Calculated properties

Pd5HgSe (space group P4/mmm), I substituting for Se, 1 in 4 | HSE06 (remark: doubtful: it includes the strain energy of another functional's geometry) | substitution energy: 1.30 eV
(1 0 0) PtSi2Ti surface (space group No. 31), 6.0 Å slab | HSE06 | density of states within about 0.2 eV of the Fermi level: 0.420 states/eV per atom